Calculated properties

crystal	space group	functional	remark	net moment [μB per atom]
orthorhombic Ho3Pt	Pnma	r2SCAN meta-GGA	4f moments left out; the magnetic order is undecided	0.11
alpha-PbO2-type magnesium fluoride	-	r2SCAN meta-GGA	-	0.00
trigonal Be3AlAsTe3	P3m1	r2SCAN+rVV10	-	0.00
Ba3Bi2Se6	C2/m	r2SCAN+rVV10	-	0.00
monoclinic LaCu16Zn8Ge7S31Br	Cm	B3LYP	-	0.00
Ba3AgCu2S3F3	Pmmn	r2SCAN meta-GGA	-	0.00
LuVO4	Cmcm	r2SCAN meta-GGA	-	0.00
orthorhombic Ac3SiS2	Pmma	r2SCAN meta-GGA	-	0.00
orthorhombic NbMoN3	Cmcm	r2SCAN meta-GGA	-	0.00
rhombohedral strontium thorate	R3c	r2SCAN meta-GGA	-	0.00
hexagonal Na2TaW5N8	P-6m2	r2SCAN meta-GGA	-	0.00
kesterite CZGSe	-	r2SCAN+rVV10	-	0.00